First-principles data

formula & symmetry & method & remark & result \\
\hline
B2PN & P-4m2 & TM & - & hole conductivity effective mass (directional harmonic mean) 0.264 m_e \\
Cu2CdSiSeSTe2 & P1 & HLE17 & - & hole conductivity effective mass (directional harmonic mean) 0.364 m_e \\
monoclinic Al2TeSSe & Cc, No. 9 & PBEsol+D3(BJ) & - & hole conductivity effective mass (directional harmonic mean) 0.709 m_e \\
Cd6S2Te3Se & P1 & optB86b-vdW & - & hole conductivity effective mass (directional harmonic mean) 0.157 m_e \\
Co4P4SeS3 & R3 & DFT (LDA) & - & hole conductivity effective mass (directional harmonic mean) 0.487 m_e \\
tetragonal Sr4SbBiO & I4mm, No. 107 & DFT-r2SCAN & - & hole conductivity effective mass (directional harmonic mean) 0.292 m_e \\
tetragonal Li2ScGaS4 & I-4, No. 82 & DFT-r2SCAN & doubtful & hole conductivity effective mass (directional harmonic mean) 1.840 m_e \\
tetragonal LiBrF4 & I-4, No. 82 & rev-vdW-DF2 & - & hole conductivity effective mass (directional harmonic mean) 5.193 m_e \\
triclinic CsTaOBrF3 & P1, No. 1 & rVV10 & doubtful & hole conductivity effective mass (directional harmonic mean) 6.415 m_e \\
cubic HfPtSi & F-43m, No. 216 & GLLB-SC & - & hole conductivity effective mass (directional harmonic mean) 0.414 m_e \\
trigonal Cs3FBr2 & P-3m1, No. 164 & DFT-PBEsol & doubtful & hole conductivity effective mass (directional harmonic mean) 1.891 m_e \\
rhombohedral BaSr2W2O9 & R3m, No. 160 & r²SCAN+D3(BJ) & doubtful & hole conductivity effective mass (directional harmonic mean) 1.579 m_e \\
PTaO4 & Cm & r²SCAN+D3(BJ)-ATM & - & hole conductivity effective mass (directional harmonic mean) 1.750 m_e \\
tetragonal PbSi4C5 & I-4m2, No. 119 & DFT-r2SCAN & doubtful & hole conductivity effective mass (directional harmonic mean) 0.556 m_e \\
orthorhombic Al4As3Sb & Pmm2, No. 25 & TASK & - & hole conductivity effective mass (directional harmonic mean) 0.365 m_e \\
ScHfNO2 & I212121 & DFT-PBEsol & - & hole conductivity effective mass (directional harmonic mean) 0.951 m_e; Voigt–Reuss–Hill shear modulus 95.87 GPa; E_VRH 248.8 GPa; Poisson's ratio from the Hill-averaged bulk and shear moduli 0.298; isotropic aggregate V_P 6.692 km/s \\
cubic HfAuAl & F-43m, No. 216 & rMGGAC & - & hole conductivity effective mass (directional harmonic mean) 0.908 m_e \\
cubic LiZrIrGe & F-43m, No. 216 & mTASK & - & hole conductivity effective mass (directional harmonic mean) 0.599 m_e \\
monoclinic Sr2Ca2Mg2Sb2AsP & Cm, No. 8 & HISS & - & hole conductivity effective mass (directional harmonic mean) 0.353 m_e; ΔH_mix relative to Sr2Ca2Mg2AsP3 (Cm) and Sr2Ca2Mg2Sb3As (Cm) 23.02 meV atom⁻¹ \\
orthorhombic CdInAlO4 & Imma, No. 74 & DFT-r2SCAN & doubtful & hole conductivity effective mass (directional harmonic mean) 1.442 m_e \\
Mg3CdHg2Te6 & C2/m & DFT-HSE06 & doubtful & hole conductivity effective mass (directional harmonic mean) 0.596 m_e \\
K2MgH3F & Immm & r²SCAN+D4 & - & hole conductivity effective mass (directional harmonic mean) 1.752 m_e \\
RbHgGaF6 & P312 & N12 & doubtful & hole conductivity effective mass (directional harmonic mean) 6.532 m_e \\
rhombohedral SrSn2N2 & R-3m, No. 166 & optB86b-vdW & - & hole conductivity effective mass (directional harmonic mean) 0.243 m_e \\